Simulation summary

| Crystal | Symmetry | Theory | Shear elastic modulus [GPa] | Elastic modulus (E) [GPa] |
|---|---|---|---|---|
| RaHfSe$_3$ | Pnma | r2SCAN+rVV10 | 15 | 40 |
| ScTi$_4$B$_6$C$_2$ | R$\bar{3}$m | DFT-r2SCAN | 232 | 526 |
| TeSe$_2$ | P2/c | DFT-r2SCAN | 6 | 15 |
| ZrRuOsSn | F$\bar{4}$3m | r2SCAN+rVV10 | 122 | 310 |
| Sc2BiSe | P63/mmc | DFT-r2SCAN | 46 | 114 |
| SrSn$_2$As$_2$ | R$\bar{3}$m | DFT-r2SCAN | 33 | 79 |
| Sr$_4$BiSbTe | I2$_1$2$_1$2$_1$ | r2SCAN+rVV10 | 22 | 55 |
| Nb$_2$B$_2$C | R$\bar{3}$m | DFT-r2SCAN | 196 | 483 |
| ZnFe$_2$S$_3$ | Cmc2$_1$ | DFT-r2SCAN | 25 | 67 |
| La$_2$O | P4/mmm | DFT-r2SCAN | 29 | 77 |
| Ti3Ru2RhSiP2 | Amm2 | r2SCAN+rVV10 | 110 | 285 |
| CoNiBe$_2$ | P4/mmm | DFT-r2SCAN | 139 | 341 |